Calculated properties

formula & case & method & remark & result \\
\hline
pristine anatase TiO2(101) & etch step *OH + *OH → *O + H2O(g) (H2O forming from OH and a neighbouring OH; once the site has reacted with 2 HBr), 1.16 nm² slab model & r²SCAN+rVV10 & charges from the smooth valence density & Bader charge of the reacting H atom at the transition state 0.65 e \\
monoclinic ZrO2(-111) hydroxylated to 2.3 terminal OH/nm² and 2.3 bridging OH/nm², with 2.3 H2O/nm² & reaction O-H* + AlCl3 → O-AlCl2* + HCl (first ligand exchange), lateral cell size 1.33 nm² & r²SCAN+rVV10 & other bonds change too; charges from the smooth valence density & Bader charge of the reacting H atom at the transition state 0.49 e; Bader charge of the reacting Al atom at the transition state 2.47 e; Bader charge of the reacting Cl atom at the transition state -0.58 e \\